DFT results

formula  space group  method  bulk elastic modulus [GPa]
ThBaS3  Cmcm  r2SCAN meta-GGA  55